First-principles data

r2SCAN+rVV10//rev-vdW-DF2 gives the reaction Ru(CH3NC(CH3)NCH2)(Me-amd)* → Ru(Me-amd)* + CH3NC(CH3)NCH2* on Ru(10-15) (Me-amd: N,N'-dimethylacetamidinate) (remark: the same calculation in rev-vdW-DF2 missed its lab check) an activation barrier from the adsorbed reactant of 0.23 eV.
r2SCAN+rVV10//rev-vdW-DF2 predicts that the Rh(211) surface step HCOOH(a) → HCOO(a) + H(a) (1.7 MeCp/nm² preadsorbed) (surface cell area 1.78 nm²) (remark: the same calculation in rev-vdW-DF2 missed its lab check on clean surfaces' barriers; the layer has a lower arrangement that the search missed; the slab's lower magnetic state isn't used) has an activation barrier from the adsorbed reactant of 0.24 eV and a reverse activation barrier from the separately adsorbed products of 1.37 eV.
RPBE//rev-vdW-DF2 gives the reaction Ir(C2H4)2(acac)* → Ir(C2H4)(acac)* + C2H4* on Ir(111) precovered with 15.5 Zn per nm² (1.61 nm² cell, acac: acetylacetonate) (remark: the reactant is unbound in this method, so this means little) an activation barrier from the adsorbed reactant of 1.46 eV.
RPBE//rev-vdW-DF2 gives *N2H4 → *NH2NH + *H on CH2CHCHCH2*-precovered Mo(110), 1.8 CH2CHCHCH2* nm⁻² (surface cell area 1.12 nm²) (remark: the layer has a lower arrangement that the search missed) an activation barrier from the adsorbed reactant of 0.52 eV, a reverse activation barrier from the separately adsorbed products of 1.70 eV and an energy of the transition state less that on the clean surface, both relative to the gas of 0.28 eV.